First-principles data

Compound; Symmetry; Functional; Effective mass of electrons [m₀]
Tl2CuPaSe4; P2/m; r2SCAN+rVV10; 1.70